Q: What does HSE06 give for the oxygen-tungsten pair (O$_{\mathrm{i}}$–W$_{\mathrm{Hf}}$) in m-HfO$_{2}$ (charge +1, spin 1/2, about C1 symmetry, nucleus: Hf with 8 O at 2.05 to 2.36 Å, 2.11 Å from the atom with the most spin) (remark: this charge is never the stable one; the isotropic part lacks core polarization)?
A: The ¹⁷⁷Hf A-tensor eigenvalue of smallest magnitude is -26.5 MHz, the ¹⁷⁷Hf principal hyperfine coupling constant (middle by magnitude) is -26.8 MHz and the ¹⁷⁷Hf HFC principal value A$_{ii}$ (greatest in magnitude) is -28.5 MHz.